DFT results

Task: estimate the vdW-DF2 result for L12 Fe3Ga (Pm-3m).
Answer: calculated band-gap energy 0.0 eV

Q: What does r2SCAN give for AgZn<sub>3</sub>InO<sub>5</sub> (P1, no. 1)?
A: The θ<sub>D</sub> from the mean sound velocity is 295.7 K.

Q: What does r2SCAN give for Cr<sub>3</sub>Si (Pm-3n, no. 223)?
A: The mean density of states in a window of roughly ±0.2 eV centred on E<sub>F</sub> is 0.654 states/eV per atom.

Task: estimate the AM05 result for ScTl<sub>2</sub>InCl<sub>6</sub> (R3, no. 146).
Answer: formation energy -1.5 eV atom⁻¹